Calculated properties

HSEsol run on ScInGa2O6 (R3), -1.5% biaxial strain in the (0001) plane finished: theoretical E_g (direct) = 4.679 eV
HSE06@PBE run on Bi2GaInS6 (P-6m2) finished: theoretical E_g (direct) = 1.523 eV